## Ba3B6SnGeO16 in P1
PBEsol results
energy of mixing ΔE_mix (reference states: Ba3B6Ge2O16 and Ba3B6Sn2O16, both in space group P-1): 7.257 meV/atom